Calculated properties

- BaCaSi4 [C2221]: DFT-PBE electronic density of states near the Fermi level (within about 0.4 eV) 0.225 states/eV per atom
- Hf2SeTe3 [P3m1], neutral Te vacancy (site 3 of 3), 24-atom cell: SCAN electronic density of states near the Fermi level (within about 0.4 eV) 0.237 states/eV per atom
- rhombohedral ordered Sn$_{0.5}$Ge$_{0.25}$Si$_{0.25}$ [R3m, #160], Sb-for-Sn substitution (Sb$_{Sn}$) (next to 1 Ge and 3 Si), 6.25% Sb substitution: vdW-DF2 electronic density of states near the Fermi level (within about 0.4 eV) 0.156 states/eV per atom
- trigonal Mo$_{2}$TiSiC$_{4}$ [P3m1, #156]: DFT-PBEsol electronic density of states near the Fermi level (within about 0.4 eV) 0.490 states/eV per atom
- hexagonal ordered Ta$_{0.5}$Nb$_{0.5}$Co$_{3}$ [P$\bar{6}$m2, #187], neutral H interstitial (H$_{i}$), calculated in a cell of 24 atoms: optB88-vdW+U electronic density of states near the Fermi level (within about 0.4 eV) 0.811 states/eV per atom
- MgSc4CdAl2 [R-3m], neutral Sc-on-Cd antisite, 32-atom cell: DFT-PBE electronic density of states near the Fermi level (within about 0.4 eV) 0.824 states/eV per atom
- Ti5Si3 [P63/mcm]: DFT-PBE electronic density of states near the Fermi level (within about 0.4 eV) 0.718 states/eV per atom
- hexagonal WNbSe$_{4}$ [P$\bar{6}$m2, #187], vanadium-for-W substitution, 1 out of 4: GFN1-xTB (tight binding) electronic density of states near the Fermi level (within about 0.4 eV) 0.761 states/eV per atom
- trigonal Ta$_{2}$HfC$_{3}$ [P$\bar{3}$m1, #164]: DFT-PBE electronic density of states near the Fermi level (within about 0.4 eV) 0.286 states/eV per atom
- NbPt2Si3 [Pmc21], neutral Si vacancy (next to 4 Nb and 2 Pt), 24-atom cell: DFT-r2SCAN electronic density of states near the Fermi level (within about 0.4 eV) 0.409 states/eV per atom
- orthorhombic WTaGeSi$_{3}$ [Amm2, #38]: DFT-PBEsol electronic density of states near the Fermi level (within about 0.4 eV) 0.265 states/eV per atom
- trigonal Al$_{3}$NiFe$_{2}$ [P$\bar{3}$m1, #164]: DFT-PBEsol (remark: doubtful) electronic density of states near the Fermi level (within about 0.4 eV) 0.595 states/eV per atom
- cubic Al$_{2}$PtLi [Fm$\bar{3}$m, #225]: DFT (LDA) electronic density of states near the Fermi level (within about 0.4 eV) 0.214 states/eV per atom
- tetragonal WGeSi [I4mm, #107], Ta-for-W substitution (Ta$_{W}$), 20% Ta substitution: DFT (LDA) electronic density of states near the Fermi level (within about 0.4 eV) 0.245 states/eV per atom
- rhombohedral RuSc [R$\bar{3}$m, #166], neutral Ru-site vacancy (V$_{Ru}$), (111)-oriented, in-plane biaxial strain of +2%, supercell size 32 atoms: DFT (LDA) electronic density of states near the Fermi level (within about 0.4 eV) 0.841 states/eV per atom
- tetragonal ordered In$_{0.5}$Al$_{0.5}$MnGe [P4mm, #99]: WC electronic density of states near the Fermi level (within about 0.4 eV) 0.541 states/eV per atom, spin polarization near the Fermi level -7.13 %, maximum spin magnetic moment on a single atom 2.067 μ_B